Relaxed structures from a DFT study of Cu substituting for Al at the coincidence interface of IrAl(110) with O-terminated α-quartz SiO2(0001)

They can include metastable forms and reference structures, such as a clean host or a free molecule. Learned potentials proposed many of the starting structures, and made any amorphous part.

A periodic cell (Al62CuIr63O72Si30), relaxed in r2SCAN with the first 38 atoms held:
228
Lattice="0 8.4671 0 -14.9678 0 0 -0.5509 -0.9643 24.3807" pbc="T T T"
Al -13.237 5.798 0.03
Ir -11.654 3.869 0.143
Al -4.306 5.952 0.079
Ir -8.662 8.091 0.149
Ir -5.742 3.913 0.219
Ir -14.893 3.962 0.206
Ir -8.649 4.043 0.19
Ir -2.746 4.045 0.237
Ir -14.695 8.234 0.212
Ir -11.917 8.236 0.198
Ir -2.844 8.154 0.217
Ir -5.69 8.269 0.213
Si -12.215 1.579 21.498
Si -9.733 5.807 21.552
Si -14.733 5.739 21.717
Si -7.29 1.727 21.75
Si -2.18 1.705 21.793
Si -4.706 5.992 21.775
O -13.592 0.952 21.983
O -0.994 4.904 22.312
O -10.976 5.304 22.412
O -5.91 1.82 22.624
O -8.476 5.984 22.592
O -3.346 6.146 22.655
O -8.473 1.477 22.832
O -11.264 1.665 22.831
O -3.3 1.253 22.92
O -0.937 1.65 22.893
O -5.817 5.534 22.92
O -13.713 5.913 22.992
Al -14.182 0.908 23.604
Al -2.096 5.154 23.636
Al -4.886 0.878 23.799
Al -7.585 5.045 23.811
Al -10.874 5.057 24.145
Al -10.785 0.637 24.218
Al -1.925 0.715 24.338
Al -7.863 0.76 24.372
Al -13.237 3.763 2.092
Al -10.24 3.789 2.139
Al -10.267 8.013 2.075
Al -1.267 8.018 2.147
Ir -14.767 1.713 2.201
Ir -11.743 1.67 2.183
Ir -8.776 1.661 2.153
Ir -5.779 1.686 2.214
Ir -2.783 1.677 2.19
Al -7.264 3.8 2.175
Al -4.269 3.778 2.196
Al -1.296 3.813 2.228
Ir -14.744 5.905 2.188
Ir -11.763 5.899 2.157
Ir -8.78 5.913 2.183
Ir -5.781 5.912 2.197
Ir -2.768 5.935 2.238
Al -13.277 8.04 2.214
Al -7.26 8.006 2.168
Al -4.276 8.04 2.223
Al -10.283 1.678 4.234
Al -13.269 5.914 4.242
Al -10.259 5.912 4.237
Al -7.286 5.916 4.248
Al -13.252 1.689 4.251
Al -7.273 1.677 4.252
Al -4.273 1.684 4.271
Al -1.286 1.687 4.255
Ir -14.744 3.794 4.311
Ir -11.766 3.8 4.279
Ir -8.769 3.776 4.282
Ir -5.781 3.796 4.306
Ir -2.784 3.801 4.311
Al -4.279 5.922 4.265
Al -1.266 5.926 4.28
Ir -14.761 8.043 4.306
Ir -11.761 8.013 4.277
Ir -8.78 8.034 4.275
Ir -5.779 8.024 4.304
Ir -2.77 8.033 4.319
Ir -8.762 5.899 6.344
Ir -14.758 1.673 6.392
Ir -11.764 1.67 6.357
Ir -8.782 1.673 6.356
Ir -5.771 1.665 6.371
Ir -2.777 1.683 6.375
Al -13.264 3.8 6.441
Al -10.272 3.79 6.409
Al -7.267 3.791 6.437
Al -4.296 3.796 6.413
Al -1.263 3.799 6.425
Ir -14.753 5.924 6.39
Ir -11.769 5.912 6.356
Ir -5.782 5.913 6.373
Ir -2.775 5.909 6.374
Al -13.262 8.029 6.438
Al -10.281 8.027 6.391
Al -7.278 8.024 6.408
Al -4.258 8.028 6.431
Al -1.29 8.036 6.464
Ir -2.796 3.818 8.428
Al -10.239 5.91 8.417
Ir -8.778 8.026 8.422
Al -13.252 1.715 8.492
Al -10.301 1.687 8.512
Al -7.273 1.696 8.457
Al -4.254 1.674 8.529
Al -1.3 1.687 8.547
Ir -14.79 3.827 8.504
Ir -11.752 3.803 8.454
Ir -8.768 3.796 8.467
Ir -5.737 3.8 8.483
Al -13.291 5.904 8.548
Al -7.271 5.891 8.54
Al -4.27 5.937 8.499
Ir -14.733 8.036 8.528
Ir -11.765 8.028 8.486
Ir -5.794 8.021 8.467
Ir -2.79 8.043 8.496
Al -1.292 5.945 8.553
Ir -11.665 5.837 10.434
Ir -8.799 1.612 10.471
Ir -14.734 1.726 10.506
Ir -5.784 1.659 10.48
Ir -5.76 5.858 10.549
Ir -8.813 5.97 10.529
Al -7.312 -0.42 10.61
Ir -2.833 1.458 10.645
Ir -11.77 1.715 10.554
Ir -14.796 5.876 10.614
Ir -2.809 6.109 10.586
Cu -10.227 3.778 10.785
Ir -13.215 8.034 10.829
Ir -4.097 3.795 10.893
Ir -1.452 3.761 10.879
Al -7.339 3.628 11.093
Al -13.214 3.752 11.145
Al -10.406 7.939 11.178
Al -4.509 7.909 11.322
Al -0.983 -0.377 11.36
Al -7.227 5.884 12.518
Al -10.048 1.76 12.552
Al -4.578 1.806 12.599
Al -12.862 6.081 12.556
Al -2.063 5.193 12.817
Al -1.045 2.241 12.878
O -10.389 0.027 13.008
O -7.559 4.168 12.972
O -13.095 4.292 12.975
O -4.843 0.009 13.096
O -1.067 0.318 13.123
O -2.208 3.689 13.825
O -9.502 2.594 13.939
O -6.854 6.866 13.852
O -14.715 2.494 14.001
O -2.02 6.51 13.958
O -12.15 6.741 13.974
O -4.496 2.475 14.167
Si -5.822 -0.491 14.349
Si -8.43 3.713 14.319
Si -11.147 -0.552 14.372
Si -13.717 3.664 14.39
Si -1.353 7.869 14.484
O -6.664 0.768 14.897
Si -3.482 3.489 14.852
O -9.171 5.038 14.864
O -11.941 0.693 15.01
O -14.487 4.93 15.04
O -4.234 4.882 15.159
O -2.246 0.433 15.364
O -12.57 3.17 15.428
O -7.378 3.221 15.445
O -15.049 7.45 15.423
O -9.997 7.443 15.41
O -4.896 7.405 15.54
Si -6.917 1.816 16.098
Si -9.475 6.067 16.076
Si -12.067 1.811 16.164
O -2.818 2.91 16.199
Si -14.564 6.082 16.167
Si -4.483 6.032 16.27
Si -2.226 1.465 16.609
O -10.632 2.031 16.868
O -13.127 6.309 16.854
O -8.123 6.322 16.922
O -5.566 2.029 16.963
O -8.089 1.27 17.064
O -0.739 1.687 17.15
O -10.615 5.481 17.06
O -3.124 6.297 17.078
O -13.116 1.311 17.294
O -5.624 5.583 17.319
O -0.633 5.59 17.319
O -3.225 0.928 17.753
Si -9.484 1.451 17.85
Si -11.992 5.745 17.861
Si -7.075 5.739 18
Si -2.014 5.798 18.124
Si -14.471 1.46 18.153
Si -4.672 1.496 18.195
O -9.879 0.01 18.462
O -12.433 4.341 18.527
O -7.525 4.287 18.541
O -5.416 0.253 18.874
O -2.501 4.449 18.878
O -14.773 0.128 19.021
O -11.804 6.831 19.037
O -9.309 2.473 19.088
O -14.37 2.714 19.165
O -1.848 6.937 19.245
O -4.47 2.698 19.254
O -7.013 6.718 19.295
Si -10.802 -0.544 19.673
Si -8.435 3.66 19.721
Si -13.303 3.774 19.765
Si -3.508 3.784 19.947
Si -6.231 -0.536 19.997
Si -0.901 -0.495 20.028
O -11.599 0.69 20.305
O -9.393 4.774 20.353
O -14.096 4.998 20.443
O -1.89 0.634 20.647
O -4.479 4.88 20.639
O -7.243 0.464 20.74
O -9.94 7.248 20.849
O -12.381 3.066 20.876
O -7.483 3.086 20.905
O -2.628 3.072 21.11
O -5.173 7.372 21.102
O -15.157 7.22 21.25

A periodic cell (Al62CuIr63O72Si30), relaxed in r2SCAN with the first 38 atoms held:
228
Lattice="0 8.4671 0 -14.9678 0 0 -0.5509 -0.9643 24.3807" pbc="T T T"
Al -13.237 5.798 0.03
Ir -11.654 3.869 0.143
Al -4.306 5.952 0.079
Ir -8.662 8.091 0.149
Ir -5.742 3.913 0.219
Ir -14.893 3.962 0.206
Ir -8.649 4.043 0.19
Ir -2.746 4.045 0.237
Ir -14.695 8.234 0.212
Ir -11.917 8.236 0.198
Ir -2.844 8.154 0.217
Ir -5.69 8.269 0.213
Si -12.215 1.579 21.498
Si -9.733 5.807 21.552
Si -14.733 5.739 21.717
Si -7.29 1.727 21.75
Si -2.18 1.705 21.793
Si -4.706 5.992 21.775
O -13.592 0.952 21.983
O -0.994 4.904 22.312
O -10.976 5.304 22.412
O -5.91 1.82 22.624
O -8.476 5.984 22.592
O -3.346 6.146 22.655
O -8.473 1.477 22.832
O -11.264 1.665 22.831
O -3.3 1.253 22.92
O -0.937 1.65 22.893
O -5.817 5.534 22.92
O -13.713 5.913 22.992
Al -14.182 0.908 23.604
Al -2.096 5.154 23.636
Al -4.886 0.878 23.799
Al -7.585 5.045 23.811
Al -10.874 5.057 24.145
Al -10.785 0.637 24.218
Al -1.925 0.715 24.338
Al -7.863 0.76 24.372
Al -13.239 3.763 2.091
Al -10.24 3.789 2.136
Al -10.266 8.014 2.077
Al -1.269 8.019 2.148
Ir -14.768 1.712 2.202
Ir -11.744 1.67 2.184
Ir -8.777 1.662 2.152
Ir -5.779 1.686 2.214
Ir -2.783 1.677 2.19
Al -7.263 3.8 2.173
Al -4.268 3.779 2.193
Al -1.297 3.813 2.227
Ir -14.744 5.906 2.188
Ir -11.762 5.9 2.158
Ir -8.781 5.914 2.182
Ir -5.782 5.913 2.197
Ir -2.769 5.937 2.238
Al -13.276 8.041 2.216
Al -7.261 8.007 2.17
Al -4.278 8.041 2.225
Al -10.284 1.677 4.234
Al -13.27 5.916 4.241
Al -10.259 5.916 4.238
Al -7.286 5.921 4.248
Al -13.252 1.688 4.252
Al -7.274 1.676 4.251
Al -4.273 1.683 4.271
Al -1.288 1.687 4.256
Ir -14.746 3.795 4.307
Ir -11.766 3.802 4.275
Ir -8.77 3.778 4.276
Ir -5.779 3.798 4.3
Ir -2.784 3.803 4.309
Al -4.28 5.925 4.265
Al -1.269 5.928 4.279
Ir -14.761 8.043 4.307
Ir -11.759 8.014 4.283
Ir -8.782 8.035 4.28
Ir -5.78 8.025 4.308
Ir -2.773 8.034 4.322
Ir -8.762 5.898 6.347
Ir -14.759 1.674 6.391
Ir -11.763 1.673 6.361
Ir -8.783 1.68 6.352
Ir -5.771 1.668 6.365
Ir -2.779 1.684 6.376
Al -13.274 3.799 6.425
Al -10.272 3.792 6.398
Al -7.255 3.793 6.414
Al -4.294 3.798 6.411
Al -1.265 3.8 6.423
Ir -14.757 5.926 6.386
Ir -11.77 5.911 6.359
Ir -5.782 5.913 6.371
Ir -2.777 5.911 6.376
Al -13.261 8.032 6.437
Al -10.269 8.029 6.415
Al -7.28 8.026 6.422
Al -4.271 8.031 6.452
Al -1.295 8.038 6.464
Al -7.275 1.684 8.439
Ir -11.752 3.796 8.444
Ir -8.767 3.795 8.436
Ir -2.797 3.819 8.427
Al -10.248 5.926 8.426
Ir -8.78 8.036 8.448
Al -13.25 1.714 8.5
Al -10.29 1.673 8.53
Al -4.261 1.675 8.534
Al -1.299 1.69 8.546
Ir -14.786 3.824 8.502
Ir -5.741 3.794 8.469
Al -13.298 5.902 8.535
Al -7.265 5.91 8.535
Al -4.276 5.943 8.5
Ir -14.733 8.04 8.521
Ir -11.776 8.035 8.495
Ir -5.8 8.028 8.483
Ir -2.785 8.047 8.501
Al -1.295 5.945 8.554
Ir -11.716 5.839 10.442
Ir -14.729 1.722 10.513
Ir -8.746 1.683 10.487
Ir -5.82 1.672 10.472
Ir -5.772 5.821 10.539
Ir -8.798 5.902 10.501
Ir -2.83 1.456 10.64
Ir -11.764 1.73 10.585
Al -10.228 3.802 10.627
Ir -14.792 5.88 10.608
Ir -2.811 6.118 10.584
Ir -13.25 8.036 10.847
Cu -7.307 8.018 10.761
Ir -4.11 3.794 10.871
Ir -1.459 3.763 10.875
Al -10.335 7.91 11.118
Al -7.242 3.659 11.173
Al -13.274 3.751 11.174
Al -4.608 7.913 11.278
Al -1.021 -0.382 11.362
Al -7.283 5.973 12.497
Al -9.996 1.677 12.571
Al -4.572 1.801 12.58
Al -12.879 6.083 12.573
Al -2.07 5.199 12.812
Al -1.057 2.239 12.877
O -10.348 -0.038 12.996
O -7.539 4.225 12.992
O -13.123 4.295 12.991
O -4.871 0.013 13.071
O -1.077 0.316 13.123
O -2.216 3.693 13.816
O -9.476 2.609 13.903
O -6.866 6.867 13.878
O -14.735 2.491 14.012
O -2.02 6.508 13.959
O -12.156 6.732 13.99
O -4.5 2.478 14.148
Si -5.83 -0.482 14.343
Si -8.416 3.732 14.318
Si -11.137 -0.569 14.365
Si -13.738 3.659 14.406
Si -1.357 7.868 14.486
Si -3.491 3.492 14.84
O -6.664 0.779 14.899
O -9.187 5.034 14.874
O -11.912 0.707 14.969
O -14.503 4.922 15.064
O -4.242 4.885 15.151
O -2.248 0.43 15.368
O -12.582 3.162 15.433
O -15.05 7.449 15.424
O -10.003 7.441 15.425
O -7.378 3.229 15.451
O -4.887 7.415 15.524
Si -12.068 1.798 16.15
Si -6.917 1.822 16.101
Si -9.48 6.063 16.087
O -2.827 2.91 16.187
Si -14.57 6.086 16.178
Si -4.486 6.04 16.257
Si -2.227 1.471 16.605
O -10.638 2.022 16.866
O -13.129 6.312 16.86
O -8.128 6.319 16.93
O -5.567 2.033 16.967
O -8.092 1.273 17.063
O -0.739 1.702 17.141
O -10.619 5.477 17.071
O -3.126 6.298 17.069
O -13.123 1.279 17.268
O -5.626 5.595 17.31
O -0.635 5.605 17.337
O -3.221 0.937 17.756
Si -9.488 1.451 17.849
Si -11.997 5.746 17.868
Si -7.072 5.74 18.001
Si -14.47 1.448 18.137
Si -2.026 5.801 18.126
Si -4.672 1.496 18.197
O -9.878 0.01 18.465
O -12.438 4.341 18.529
O -7.517 4.286 18.543
O -5.412 0.248 18.87
O -2.512 4.445 18.871
O -14.791 0.115 18.999
O -11.807 6.832 19.044
O -9.313 2.48 19.083
O -14.353 2.693 19.159
O -4.476 2.694 19.263
O -7.011 6.716 19.297
O -1.873 6.934 19.257
Si -10.802 -0.544 19.675
Si -8.435 3.662 19.719
Si -13.303 3.767 19.766
Si -3.512 3.782 19.948
Si -6.228 -0.536 19.997
Si -0.91 -0.5 20.022
O -11.6 0.692 20.304
O -9.391 4.778 20.35
O -14.105 4.985 20.445
O -1.888 0.635 20.647
O -4.48 4.879 20.639
O -7.241 0.466 20.737
O -12.378 3.067 20.879
O -7.487 3.085 20.906
O -9.94 7.25 20.852
O -2.626 3.072 21.109
O -5.171 7.373 21.103
O -15.152 7.218 21.239

A periodic cell (Al62CuIr63O72Si30), relaxed in r2SCAN with the first 38 atoms held:
228
Lattice="0 8.4671 0 -14.9678 0 0 -0.5509 -0.9643 24.3807" pbc="T T T"
Al -13.237 5.798 0.03
Ir -11.654 3.869 0.143
Al -4.306 5.952 0.079
Ir -8.662 8.091 0.149
Ir -5.742 3.913 0.219
Ir -14.893 3.962 0.206
Ir -8.649 4.043 0.19
Ir -2.746 4.045 0.237
Ir -14.695 8.234 0.212
Ir -11.917 8.236 0.198
Ir -2.844 8.154 0.217
Ir -5.69 8.269 0.213
Si -12.215 1.579 21.498
Si -9.733 5.807 21.552
Si -14.733 5.739 21.717
Si -7.29 1.727 21.75
Si -2.18 1.705 21.793
Si -4.706 5.992 21.775
O -13.592 0.952 21.983
O -0.994 4.904 22.312
O -10.976 5.304 22.412
O -5.91 1.82 22.624
O -8.476 5.984 22.592
O -3.346 6.146 22.655
O -8.473 1.477 22.832
O -11.264 1.665 22.831
O -3.3 1.253 22.92
O -0.937 1.65 22.893
O -5.817 5.534 22.92
O -13.713 5.913 22.992
Al -14.182 0.908 23.604
Al -2.096 5.154 23.636
Al -4.886 0.878 23.799
Al -7.585 5.045 23.811
Al -10.874 5.057 24.145
Al -10.785 0.637 24.218
Al -1.925 0.715 24.338
Al -7.863 0.76 24.372
Al -13.234 3.765 2.09
Al -10.236 3.792 2.134
Al -10.264 8.016 2.075
Al -1.263 8.021 2.145
Ir -14.762 1.715 2.199
Ir -11.739 1.672 2.182
Ir -8.773 1.664 2.151
Ir -5.774 1.689 2.211
Ir -2.778 1.679 2.188
Al -7.26 3.802 2.172
Al -4.264 3.781 2.192
Al -1.293 3.815 2.226
Ir -14.739 5.907 2.186
Ir -11.758 5.902 2.155
Ir -8.776 5.917 2.181
Ir -5.778 5.914 2.194
Ir -2.762 5.939 2.234
Al -13.272 8.043 2.213
Al -7.257 8.01 2.166
Al -4.274 8.043 2.222
Al -13.245 1.691 4.248
Al -10.277 1.68 4.232
Al -7.266 1.681 4.247
Al -13.261 5.918 4.238
Al -10.252 5.918 4.235
Al -7.279 5.922 4.245
Al -4.266 1.687 4.266
Al -1.278 1.691 4.252
Ir -14.737 3.797 4.305
Ir -11.757 3.804 4.274
Ir -8.764 3.781 4.277
Ir -5.77 3.802 4.298
Ir -2.776 3.805 4.307
Al -4.27 5.928 4.259
Al -1.259 5.93 4.274
Ir -14.753 8.046 4.303
Ir -11.754 8.016 4.278
Ir -8.774 8.038 4.274
Ir -5.773 8.029 4.299
Ir -2.76 8.037 4.314
Ir -8.753 5.906 6.346
Ir -14.746 1.677 6.388
Ir -11.755 1.676 6.357
Ir -8.773 1.678 6.352
Ir -5.76 1.667 6.36
Ir -2.764 1.687 6.369
Al -13.26 3.802 6.424
Al -10.26 3.795 6.4
Al -7.242 3.798 6.405
Al -4.282 3.801 6.412
Al -1.252 3.803 6.417
Ir -14.744 5.929 6.383
Ir -11.759 5.913 6.356
Ir -5.768 5.925 6.362
Ir -2.762 5.915 6.369
Al -13.252 8.034 6.436
Al -10.272 8.032 6.393
Al -7.27 8.03 6.412
Al -4.246 8.036 6.426
Al -1.278 8.041 6.461
Al -7.263 1.697 8.44
Ir -11.735 3.801 8.444
Ir -8.744 3.799 8.44
Ir -2.769 3.823 8.424
Al -10.235 5.922 8.433
Ir -8.781 8.035 8.434
Al -13.235 1.716 8.503
Al -10.29 1.677 8.518
Al -4.237 1.683 8.519
Al -1.286 1.692 8.539
Ir -14.77 3.826 8.493
Ir -5.731 3.807 8.46
Al -13.282 5.904 8.531
Al -7.243 5.906 8.519
Al -4.252 5.939 8.483
Al -1.277 5.947 8.549
Ir -14.718 8.043 8.527
Ir -11.757 8.034 8.489
Ir -5.773 8.034 8.459
Ir -2.773 8.05 8.494
Ir -5.779 1.679 10.444
Ir -11.706 5.83 10.445
Ir -8.776 1.645 10.474
Ir -14.725 1.727 10.509
Ir -5.724 5.912 10.52
Ir -8.757 5.979 10.5
Al -7.289 -0.406 10.638
Ir -2.813 1.493 10.626
Ir -11.744 1.755 10.584
Al -10.166 3.832 10.648
Ir -14.77 5.895 10.599
Ir -2.797 6.119 10.577
Cu -7.267 3.751 10.83
Ir -13.237 -0.408 10.855
Ir -4.097 3.817 10.885
Ir -1.425 3.785 10.884
Al -13.285 3.754 11.182
Al -10.419 7.915 11.152
Al -4.472 7.957 11.307
Al -1.028 -0.369 11.355
Al -7.181 5.753 12.529
Al -9.973 1.666 12.599
Al -4.607 1.868 12.587
Al -12.867 6.081 12.576
Al -2.09 5.19 12.817
Al -1.057 2.257 12.89
O -10.363 -0.047 13.011
O -13.116 4.295 12.996
O -4.845 0.065 13.069
O -1.087 0.328 13.119
O -7.546 4.21 13.206
O -6.869 6.934 13.727
O -2.217 3.684 13.826
O -2.028 6.513 13.948
O -14.725 2.494 14.016
O -9.505 2.564 13.96
O -12.172 6.734 14.002
O -4.512 2.491 14.172
Si -5.845 -0.462 14.304
Si -13.725 3.659 14.416
Si -8.471 3.706 14.424
Si -11.147 7.892 14.386
Si -1.365 7.873 14.48
O -6.681 0.785 14.892
Si -3.49 3.491 14.86
O -11.926 0.698 14.99
O -9.323 4.957 14.994
O -14.491 4.922 15.074
O -4.226 4.892 15.163
O -2.256 0.43 15.369
O -12.57 3.161 15.442
O -10.017 7.43 15.443
O -15.057 7.45 15.412
O -4.933 7.397 15.493
O -7.485 3.187 15.605
Si -6.942 1.774 16.145
Si -9.519 6.06 16.143
Si -12.052 1.799 16.163
O -2.821 2.909 16.201
Si -14.583 6.091 16.18
Si -4.504 6.049 16.257
Si -2.221 1.467 16.61
O -10.612 2.008 16.866
O -13.157 6.332 16.888
O -8.134 6.318 16.933
O -5.568 1.991 16.975
O -8.074 1.154 17.121
O -0.725 1.691 17.128
O -3.155 6.335 17.08
O -10.636 5.544 17.183
O -13.104 1.294 17.294
O -5.637 5.591 17.311
O -0.668 5.61 17.319
O -3.205 0.936 17.77
Si -9.484 1.408 17.863
Si -12.046 5.766 17.92
Si -7.083 5.735 18.006
Si -14.468 1.441 18.141
Si -2.051 5.811 18.123
Si -4.664 1.479 18.206
O -9.932 -0.025 18.46
O -12.477 4.335 18.53
O -7.526 4.283 18.553
O -5.389 0.224 18.881
O -2.537 4.448 18.857
O -14.797 0.103 18.992
O -9.299 2.447 19.09
O -11.89 6.832 19.121
O -14.375 2.676 19.178
O -4.482 2.683 19.27
O -7.015 6.71 19.304
O -1.878 6.925 19.269
Si -10.835 -0.557 19.691
Si -8.443 3.65 19.722
Si -13.325 3.755 19.773
Si -3.519 3.778 19.945
Si -6.23 -0.542 20
Si -0.912 -0.504 20.024
O -11.594 0.705 20.308
O -9.402 4.765 20.355
O -14.122 4.979 20.445
O -4.484 4.876 20.642
O -7.239 0.47 20.734
O -1.887 0.633 20.65
O -12.388 3.069 20.886
O -7.489 3.088 20.913
O -9.945 7.248 20.854
O -2.625 3.072 21.104
O -5.177 7.373 21.114
O -15.15 7.219 21.242

A periodic cell (Al62CuIr63O72Si30), relaxed in r2SCAN with the first 38 atoms held:
228
Lattice="0 8.4671 0 -14.9678 0 0 -0.5509 -0.9643 24.3807" pbc="T T T"
Al -13.237 5.798 0.03
Ir -11.654 3.869 0.143
Al -4.306 5.952 0.079
Ir -8.662 8.091 0.149
Ir -5.742 3.913 0.219
Ir -14.893 3.962 0.206
Ir -8.649 4.043 0.19
Ir -2.746 4.045 0.237
Ir -14.695 8.234 0.212
Ir -11.917 8.236 0.198
Ir -2.844 8.154 0.217
Ir -5.69 8.269 0.213
Si -12.215 1.579 21.498
Si -9.733 5.807 21.552
Si -14.733 5.739 21.717
Si -7.29 1.727 21.75
Si -2.18 1.705 21.793
Si -4.706 5.992 21.775
O -13.592 0.952 21.983
O -0.994 4.904 22.312
O -10.976 5.304 22.412
O -5.91 1.82 22.624
O -8.476 5.984 22.592
O -3.346 6.146 22.655
O -8.473 1.477 22.832
O -11.264 1.665 22.831
O -3.3 1.253 22.92
O -0.937 1.65 22.893
O -5.817 5.534 22.92
O -13.713 5.913 22.992
Al -14.182 0.908 23.604
Al -2.096 5.154 23.636
Al -4.886 0.878 23.799
Al -7.585 5.045 23.811
Al -10.874 5.057 24.145
Al -10.785 0.637 24.218
Al -1.925 0.715 24.338
Al -7.863 0.76 24.372
Ir -8.776 1.664 2.15
Al -13.237 3.764 2.09
Al -10.239 3.791 2.135
Al -10.266 8.015 2.074
Al -1.267 8.02 2.146
Ir -14.767 1.714 2.199
Ir -11.743 1.672 2.181
Ir -5.777 1.689 2.211
Ir -2.782 1.678 2.188
Al -7.262 3.802 2.172
Al -4.266 3.781 2.193
Al -1.297 3.815 2.226
Ir -14.744 5.906 2.186
Ir -11.762 5.902 2.155
Ir -8.779 5.916 2.18
Ir -5.78 5.914 2.194
Ir -2.767 5.938 2.235
Al -13.277 8.042 2.212
Al -7.259 8.01 2.166
Al -4.277 8.043 2.222
Al -13.252 1.691 4.247
Al -10.281 1.68 4.23
Al -7.271 1.68 4.248
Al -13.269 5.916 4.237
Al -10.257 5.917 4.232
Al -7.283 5.921 4.244
Al -4.271 1.686 4.267
Al -1.285 1.689 4.252
Ir -14.745 3.796 4.305
Ir -11.763 3.803 4.272
Ir -8.768 3.78 4.275
Ir -5.775 3.801 4.299
Ir -2.782 3.804 4.307
Al -4.277 5.926 4.261
Al -1.267 5.929 4.276
Ir -14.759 8.045 4.304
Ir -11.761 8.016 4.276
Ir -8.777 8.039 4.273
Ir -5.778 8.028 4.302
Ir -2.769 8.036 4.316
Ir -11.768 5.908 6.35
Ir -8.758 5.903 6.339
Ir -14.757 1.677 6.388
Ir -11.762 1.68 6.355
Ir -8.778 1.683 6.352
Ir -5.767 1.668 6.365
Ir -2.775 1.686 6.37
Al -13.271 3.802 6.422
Al -10.271 3.794 6.4
Al -7.249 3.797 6.41
Al -4.289 3.801 6.412
Al -1.264 3.801 6.424
Ir -14.754 5.925 6.384
Ir -5.776 5.921 6.368
Ir -2.774 5.911 6.372
Al -13.261 8.031 6.435
Al -10.276 8.032 6.379
Al -7.278 8.03 6.414
Al -4.259 8.032 6.431
Al -1.292 8.039 6.457
Ir -11.758 3.803 8.449
Ir -8.753 3.801 8.435
Ir -2.791 3.818 8.432
Al -10.235 5.92 8.406
Ir -8.791 8.043 8.431
Al -13.246 1.706 8.496
Al -10.302 1.681 8.513
Al -7.262 1.7 8.452
Al -4.248 1.679 8.523
Al -1.297 1.688 8.547
Ir -14.78 3.824 8.498
Ir -5.738 3.805 8.468
Al -13.295 5.906 8.542
Al -7.26 5.9 8.532
Al -4.267 5.94 8.5
Al -1.291 5.945 8.548
Ir -14.743 8.042 8.51
Ir -11.759 8.025 8.467
Ir -5.793 8.028 8.471
Ir -2.79 8.047 8.49
Ir -11.671 5.852 10.425
Ir -14.723 1.718 10.509
Ir -8.774 1.722 10.472
Ir -5.766 1.661 10.478
Ir -8.79 5.921 10.502
Ir -5.756 5.874 10.55
Al -7.354 -0.388 10.607
Ir -2.822 1.477 10.638
Ir -11.779 1.76 10.56
Ir -14.799 5.911 10.607
Ir -2.801 6.117 10.584
Al -10.224 3.808 10.663
Ir -13.195 8.032 10.81
Ir -4.093 3.813 10.903
Ir -1.431 3.779 10.884
Cu -10.37 8.02 10.878
Al -7.219 3.653 11.148
Al -13.294 3.779 11.155
Al -4.501 7.921 11.321
Al -1.015 -0.365 11.367
Al -7.244 5.922 12.519
Al -9.849 1.541 12.62
Al -4.554 1.82 12.598
Al -12.818 6.112 12.574
Al -2.064 5.198 12.822
Al -1.049 2.252 12.882
O -7.504 4.203 13
O -13.103 4.313 12.969
O -4.833 0.025 13.094
O -1.061 0.323 13.126
O -10.337 0.009 13.209
O -2.206 3.692 13.828
O -6.858 6.904 13.845
O -9.459 2.631 13.884
O -14.707 2.502 13.988
O -2.009 6.517 13.958
O -12.159 6.715 14.027
O -4.493 2.484 14.169
Si -5.816 -0.469 14.349
Si -8.407 3.739 14.326
Si -13.709 3.668 14.39
Si -11.173 -0.566 14.464
Si -1.338 7.872 14.491
O -6.654 0.793 14.897
Si -3.481 3.497 14.857
O -9.164 5.056 14.872
O -12.046 0.626 15.115
O -14.489 4.919 15.057
O -4.231 4.892 15.159
O -2.23 0.438 15.37
O -12.562 3.159 15.42
O -15.037 7.446 15.43
O -7.376 3.237 15.468
O -4.895 7.413 15.538
O -10.08 7.415 15.566
Si -6.915 1.827 16.109
Si -9.491 6.032 16.127
Si -12.086 1.809 16.195
O -2.818 2.915 16.202
Si -14.548 6.079 16.176
Si -4.478 6.042 16.27
Si -2.221 1.472 16.614
O -10.626 2.021 16.857
O -13.106 6.291 16.86
O -5.563 2.034 16.972
O -8.126 6.297 16.951
O -8.085 1.267 17.068
O -10.599 5.377 17.109
O -3.113 6.303 17.071
O -0.738 1.704 17.16
O -5.613 5.592 17.325
O -0.621 5.601 17.333
O -13.113 1.385 17.375
O -3.221 0.93 17.755
Si -9.485 1.448 17.848
Si -11.985 5.708 17.874
Si -7.062 5.729 18.016
Si -2.011 5.798 18.124
Si -14.492 1.48 18.19
Si -4.669 1.494 18.201
O -9.874 0.012 18.476
O -12.471 4.313 18.528
O -7.497 4.274 18.558
O -5.41 0.246 18.873
O -2.507 4.444 18.868
O -14.792 0.125 19.024
O -11.784 6.804 19.041
O -9.31 2.478 19.083
O -14.427 2.714 19.231
O -4.468 2.691 19.267
O -7.003 6.708 19.31
O -1.86 6.925 19.26
Si -10.802 -0.551 19.676
Si -8.434 3.659 19.722
Si -13.325 3.766 19.78
Si -3.506 3.783 19.947
Si -6.226 -0.537 20.001
Si -0.913 -0.501 20.035
O -11.608 0.681 20.308
O -9.39 4.779 20.349
O -14.091 5.012 20.445
O -4.476 4.881 20.638
O -7.239 0.467 20.738
O -1.903 0.629 20.651
O -12.385 3.067 20.882
O -7.49 3.088 20.914
O -9.939 7.252 20.859
O -2.623 3.075 21.111
O -5.168 7.377 21.11
O -15.164 7.221 21.259
